Calculated properties

vanadium cobalt germanide VCoGe in Pnma, #62, (100) surface plane, 8.9 Å film; r²SCAN; DOS near E_F (about ±0.2 eV) 0.553 states/eV per atom
Hf6TiC7 in R-3m; HSE06; DOS near E_F (about ±0.4 eV) 0.101 states/eV per atom